Computed values

HSE predicts that Al2Ge2O7 in P-1 has a lattice thermal conductivity in its best direction at 300 K by the Boltzmann equation in HSE06 of 15.22 W/(m K).
HSE predicts that monoclinic HgAg₄P₁₂ in P2₁/c, no. 14 (temperature: 300) has a lattice thermal conductivity in its best direction at 300 K by the Boltzmann equation in HSE06 of 0.96 W/(m K), a mean lattice thermal conductivity with one isotope of each element at 300 K by the Boltzmann equation in HSE06 of 0.88 W/(m K), a share of the heat-carrying phonons' scattering that is by four-phonon collisions at 300 K by the Boltzmann equation in HSE06 of 17.0 %, a free path beyond which half of the heat is carried at 300 K by the Boltzmann equation in HSE06 of 30.3 nm, a lattice thermal conductivity along a at 300 K by the Boltzmann equation in HSE06 of 0.84 W/(m K) and a lattice thermal conductivity along b at 300 K by the Boltzmann equation in HSE06 of 0.86 W/(m K).
HSE predicts that AlBO3 in C2/m (temperature: 300, grain: 20) has a lattice thermal conductivity in its best direction at 300 K by the Boltzmann equation in HSE06 of 60.48 W/(m K), a mean lattice thermal conductivity with one isotope of each element at 300 K by the Boltzmann equation in HSE06 of 47.83 W/(m K), a share of the heat-carrying phonons' scattering that is by four-phonon collisions at 300 K by the Boltzmann equation in HSE06 of 4.2 %, a free path beyond which half of the heat is carried at 300 K by the Boltzmann equation in HSE06 of 81.2 nm, a lattice thermal conductivity along a at 300 K by the Boltzmann equation in HSE06 of 24.94 W/(m K) and a lattice thermal conductivity along b at 300 K by the Boltzmann equation in HSE06 of 60.48 W/(m K).
HSE predicts that CdRh2S4 in Fd-3m (temperature: 300, grain: 50) has a lattice thermal conductivity in its best direction at 300 K by the Boltzmann equation in HSE06 of 21.20 W/(m K), a mean lattice thermal conductivity with one isotope of each element at 300 K by the Boltzmann equation in HSE06 of 21.78 W/(m K), a share of the heat-carrying phonons' scattering that is by four-phonon collisions at 300 K by the Boltzmann equation in HSE06 of 6.0 %, a free path beyond which half of the heat is carried at 300 K by the Boltzmann equation in HSE06 of 175.0 nm, a lattice thermal conductivity along a at 300 K by the Boltzmann equation in HSE06 of 21.20 W/(m K) and a lattice thermal conductivity along b at 300 K by the Boltzmann equation in HSE06 of 21.20 W/(m K).
HSE gives orthorhombic NbCuAgCsTe₄ in Ama2, no. 40 (temperature: 300) a lattice thermal conductivity in its best direction at 300 K by the Boltzmann equation in HSE06 of 0.40 W/(m K), a mean lattice thermal conductivity with one isotope of each element at 300 K by the Boltzmann equation in HSE06 of 0.26 W/(m K), a share of the heat-carrying phonons' scattering that is by four-phonon collisions at 300 K by the Boltzmann equation in HSE06 of 25.4 %, a free path beyond which half of the heat is carried at 300 K by the Boltzmann equation in HSE06 of 5.9 nm, a lattice thermal conductivity along a at 300 K by the Boltzmann equation in HSE06 of 0.24 W/(m K) and a lattice thermal conductivity along b at 300 K by the Boltzmann equation in HSE06 of 0.13 W/(m K).
HSE gives rhombohedral Ti₄Mg₃CaO₁₂ in R3, no. 146 (temperature: 300) a lattice thermal conductivity in its best direction at 300 K by the Boltzmann equation in HSE06 of 6.65 W/(m K), a mean lattice thermal conductivity with one isotope of each element at 300 K by the Boltzmann equation in HSE06 of 6.42 W/(m K), a share of the heat-carrying phonons' scattering that is by four-phonon collisions at 300 K by the Boltzmann equation in HSE06 of 4.5 %, a free path beyond which half of the heat is carried at 300 K by the Boltzmann equation in HSE06 of 49.3 nm, a lattice thermal conductivity along a at 300 K by the Boltzmann equation in HSE06 of 6.65 W/(m K) and a lattice thermal conductivity along b at 300 K by the Boltzmann equation in HSE06 of 6.65 W/(m K).
Experiment gives AlN (2H, P63mc) a thermal conductivity of 2.85 W/(cm K), or 285 W/(m K). HSE predicts that cubic AlN in F4̄3m, no. 216 (temperature: 300) has a lattice thermal conductivity in its best direction at 300 K by the Boltzmann equation in HSE06 of 313.58 W/(m K), a mean lattice thermal conductivity with one isotope of each element at 300 K by the Boltzmann equation in HSE06 of 313.91 W/(m K), a share of the heat-carrying phonons' scattering that is by four-phonon collisions at 300 K by the Boltzmann equation in HSE06 of 2.0 %, a free path beyond which half of the heat is carried at 300 K by the Boltzmann equation in HSE06 of 168.1 nm, a lattice thermal conductivity along a at 300 K by the Boltzmann equation in HSE06 of 313.58 W/(m K) and a lattice thermal conductivity along b at 300 K by the Boltzmann equation in HSE06 of 313.58 W/(m K).
HSE predicts that rhombohedral IrVB₂O₆ in R3̄, no. 148 (temperature: 300, grain: 50) (remark: without scattering by spins) has a lattice thermal conductivity in its best direction at 300 K by the Boltzmann equation in HSE06 of 46.88 W/(m K), a mean lattice thermal conductivity with one isotope of each element at 300 K by the Boltzmann equation in HSE06 of 41.79 W/(m K), a lattice thermal conductivity along a at 300 K by the Boltzmann equation in HSE06 of 46.88 W/(m K), a lattice thermal conductivity along b at 300 K by the Boltzmann equation in HSE06 of 46.88 W/(m K) and a lattice thermal conductivity along c at 300 K by the Boltzmann equation in HSE06 of 29.92 W/(m K).
HSE gives Si3As4 in P21/m (temperature: 300) a lattice thermal conductivity in its best direction at 300 K by the Boltzmann equation in HSE06 of 32.82 W/(m K), a mean lattice thermal conductivity with one isotope of each element at 300 K by the Boltzmann equation in HSE06 of 14.75 W/(m K), a share of the heat-carrying phonons' scattering that is by four-phonon collisions at 300 K by the Boltzmann equation in HSE06 of 8.9 %, a free path beyond which half of the heat is carried at 300 K by the Boltzmann equation in HSE06 of 129.6 nm, a lattice thermal conductivity along a at 300 K by the Boltzmann equation in HSE06 of 7.72 W/(m K) and a lattice thermal conductivity along b at 300 K by the Boltzmann equation in HSE06 of 32.82 W/(m K).
When Al2SiO5 (P-1) is measured, the thermal conductivity is 17.4 W/(m K) (kyanite, polycrystal, 298 K). HSE predicts that kyanite (Al₂SiO₅) (temperature: 300) has a lattice thermal conductivity in its best direction at 300 K by the Boltzmann equation in HSE06 of 25.32 W/(m K), a mean lattice thermal conductivity with one isotope of each element at 300 K by the Boltzmann equation in HSE06 of 22.10 W/(m K), a share of the heat-carrying phonons' scattering that is by four-phonon collisions at 300 K by the Boltzmann equation in HSE06 of 2.2 %, a free path beyond which half of the heat is carried at 300 K by the Boltzmann equation in HSE06 of 81.8 nm, a lattice thermal conductivity along a at 300 K by the Boltzmann equation in HSE06 of 20.41 W/(m K) and a lattice thermal conductivity along b at 300 K by the Boltzmann equation in HSE06 of 22.87 W/(m K).
HSE gives Na2LaAg(BO3)2 in P21/c (temperature: 300) a lattice thermal conductivity in its best direction at 300 K by the Boltzmann equation in HSE06 of 0.94 W/(m K), a mean lattice thermal conductivity with one isotope of each element at 300 K by the Boltzmann equation in HSE06 of 0.87 W/(m K), a share of the heat-carrying phonons' scattering that is by four-phonon collisions at 300 K by the Boltzmann equation in HSE06 of 23.1 %, a free path beyond which half of the heat is carried at 300 K by the Boltzmann equation in HSE06 of 5.6 nm, a lattice thermal conductivity along a at 300 K by the Boltzmann equation in HSE06 of 0.88 W/(m K) and a lattice thermal conductivity along b at 300 K by the Boltzmann equation in HSE06 of 0.92 W/(m K).
HSE predicts that pyrochlore Pt₂Y₂O₇ (temperature: 300) has a lattice thermal conductivity in its best direction at 300 K by the Boltzmann equation in HSE06 of 18.47 W/(m K), a mean lattice thermal conductivity with one isotope of each element at 300 K by the Boltzmann equation in HSE06 of 18.50 W/(m K), a share of the heat-carrying phonons' scattering that is by four-phonon collisions at 300 K by the Boltzmann equation in HSE06 of 4.0 %, a free path beyond which half of the heat is carried at 300 K by the Boltzmann equation in HSE06 of 179.0 nm, a lattice thermal conductivity along a at 300 K by the Boltzmann equation in HSE06 of 18.47 W/(m K) and a lattice thermal conductivity along b at 300 K by the Boltzmann equation in HSE06 of 18.47 W/(m K).